First-principles data

PBE+U run on NaBaTiBiO6 (space group F-43m), at 12 GPa finished: calculated smallest direct gap = 1.189 eV
HSE06@PBE run on ordered Ge0.5Si0.5O2 (space group P-421m), +2% biaxial strain in the (001) plane, other dimensions held finished: calculated smallest direct gap = 4.514 eV
HSE06@PBE run on GaAlN2 (space group P3m1) finished: calculated smallest direct gap = 4.403 eV
PBE run on CuGaSiO4 (space group Cc) finished: calculated smallest direct gap = 1.058 eV